{"compound": "SiO₂(101) (α-cristobalite, 4.9 single silanols/nm²)", "system": "reaction O-Si(SiCl3)Cl(OH)* + H2O → O-Si(SiCl3)(OH)2* + HCl (co-reactant's ligand exchange; following O-H* + Si2Cl6 → O-Si(SiCl3)Cl2* + HCl and then O-Si(SiCl3)Cl2* + H2O → O-Si(SiCl3)Cl(OH)* + HCl; the grafted Si is bonded to one O of the surface; SiCl3 = trichlorosilyl), 1.63 nm² cell", "method": "HSE06-D3(BJ)//r2SCAN+rVV10 with a CCSD(T) cluster correction", "remark": "not checked against measurements", "adsorption energy before reaction (negative if bound) [eV]": -0.75, "reaction energy (from the separated reactants to the separated products) [eV]": -0.09, "reaction energy (from the separated reactants to the adsorbed products, before desorption) [eV]": -0.37, "desorption energy of the gaseous product [eV]": 0.27}